Simulation summary

vacancy-compensated Cd-doped Pca2₁ HfO2, Cd on 9.38% of cation sites and vacancies on 4.69% of O sites, σ = 0, single SQS configuration, Hf29Cd3O61; HSE (remark: not checked against measurements); unit-cell dimension a 5.226 angstrom; cell parameter b 5.060 angstrom; c 5.097 angstrom